## Ba₂FeSbS₅ (Pnma)
derived from Berry phases for the Born charges (r2SCAN+rVV10) results
average Born effective charge of Sb: 3.56 e